First-principles data

Crystal  Case  Theory  Remark  Segregation energy relative to the middle of the film (negative = favorable) [eV per Y]
substrate-free ZrO₂ film 6 cation layers thick, cut parallel to the (001) plane of the antipolar Pbca crystal  indexed using lattice constants 10.1 × 5.3 × 5.1 Å, uncoated, 1 V_O and 2 Zr-site Y per lateral cell of 53 Å², dopants confined to the second cation plane from the top  one-shot HSE06 on r2SCAN+rVV10 orbitals and geometries  the same calculation in r2SCAN+rVV10 missed its lab check; the doped film is only metastable with the dopants in the middle; includes a rearrangement of a face with the dopants in the middle  -0.496